DFT results

Sr-Ir-Ag compound Sr₄IrAg (space group C2/c)
functional: r²SCAN
calculated band gap: 0.0 eV

Cs₃LiPu₂S₆ (cesium lithium plutonium sulfide) (space group C2/m)
functional: r2SCAN+rVV10
calculated band gap: 0.6 eV